At the LAK on r2SCAN geometries level, a Ga atom (bonded to 4 O; 3.59 Å from the defect) at interstitial H (charge -1; as H on metal; nearest metals In at 2.0 Å, In at 2.0 Å, Zn at 2.4 Å, Zn at 2.9 Å and In at 3.1 Å) in a-InGaZnO4 at a low density of 5.53 g/cm³ (remark: such values missed their lab check; a learned potential made the glass; usually not the lowest form at this charge) shows a quadrupole coupling C_Q of ⁷¹Ga of 12.2 MHz.
According to r²SCAN, a Ga atom (with a share of the trapped electrons; neighbours O at 1.96, 1.97, 1.98 and 2.17 Å; nearest metal Ga at 2.52 Å; 1.72 Å from the defect) at an O vacancy (charge 0; the missing O was bonded to 3 Ga; nearest metals Ga at 1.3 Å, Ga at 1.7 Å, Ga at 2.4 Å, Ga at 3.3 Å and Ga at 3.7 Å) in glassy Ga2O3 (remark: such values missed their lab check; a learned potential made the glass) has a quadrupole coupling C_Q of ⁷¹Ga of -16.2 MHz and a field-gradient asymmetry η of 0.34.